{"formula": "Ti4Mo3", "sg": "C2/m", "xc": "r²SCAN", "average volume per atom [Å³ per atom]": 16}
{"formula": "Zr6RuO", "sg": "P-1", "xc": "GGA-PBEsol", "average volume per atom [Å³ per atom]": 19}